1. La3Ga5GeO14 (P3): TASK calculated difference between the minimum direct gap and the fundamental gap with the TASK functional 0.09 eV
2. ordered Mg$_{0.2}$Zn$_{0.8}$Te (P3m1): TASK calculated difference between the minimum direct gap and the fundamental gap with the TASK functional 0.00 eV